Computed values

Ga_i near the a-HfO<sub>2</sub>/a-InGaZn<sub>4</sub>O<sub>7</sub> interface, 0.1 Å into the amorphous HfO2 from interface 2, bonded to 5 O at charge +3, bonded to 5 O at charge +1 / hybrid DFT (HSE06) (remark: one site in one model; a metastable level; this method missed its lab check; includes rebonding) / energy of the vertical +1 → +2 charge transition level measured from the valence band edge of amorphous InGaZn<sub>4</sub>O<sub>7</sub> 1.55 eV / Franck-Condon shift in the final state of the +1 → +2 charge transition 0.56 eV / mass-weighted displacement ΔQ between charge states +2 and +1 15.4 amu^½ Å